We ran PBE+D3(BJ) on In2NCl in No. 160 and found that its reciprocal of the direction-averaged inverse hole effective mass is 0.485 m0.

We ran DFT-PBEsol on the bismuth lead tantalum oxide BiPb2TaO6 in No. 225 and found that its reciprocal of the direction-averaged inverse hole effective mass is 0.318 m0.

We ran DFT-PBE on Ga2AlP3 in P3m1 and found that its reciprocal of the direction-averaged inverse hole effective mass is 0.254 m0.

We ran DFT-PBE on the strontium indium sulfide SrIn2S4 in No. 66 (applied [010]–[100] shear of +3%) and found that its reciprocal of the direction-averaged inverse hole effective mass is 0.936 m0, its strain energy is 1.236 meV atom⁻¹ and its σ_shear is 0.497 GPa.

When cubic WO3 is calculated with DFT (r2SCAN) (remark: doubtful), the reciprocal of the direction-averaged inverse hole effective mass is 1.645 m0.

When an ultrathin sheet of Bi2SeTe2 is calculated with DFT-PBEsol, the reciprocal of the direction-averaged inverse hole effective mass is 0.562 m0.

We ran DFT (r2SCAN) on Ti2N2O in No. 44 (constrained to the Ge2N2O lattice) and found that its reciprocal of the direction-averaged inverse hole effective mass is 2.078 m0.

We ran DFT-PBE on the yttrium niobium oxide Y3NbO7 in No. 65 (5 GPa) and found that its reciprocal of the direction-averaged inverse hole effective mass is 1.524 m0.

We ran PBE+D3(BJ) on WSSe in No. 156 (ε_biax = +2.4% in the (0001) plane) and found that its reciprocal of the direction-averaged inverse hole effective mass is 0.698 m0, its strain energy is 16.51 meV atom⁻¹ and its ⟨σ∥⟩ (tension positive) is 5.882 GPa.

When the cadmium aluminum gallium telluride CdAlGaTe4 in No. 82 is calculated with DFT-PBE, the reciprocal of the direction-averaged inverse hole effective mass is 0.312 m0.

We ran GLLB-SC on Ge3SSeTe in No. 8 (remark: doubtful) and found that its reciprocal of the direction-averaged inverse hole effective mass is 0.188 m0.

When KSrCO3F in P-6m2 (+1% biaxial strain in the (0001) plane) is calculated with DFT-PBE (remark: doubtful), the reciprocal of the direction-averaged inverse hole effective mass is 2.043 m0.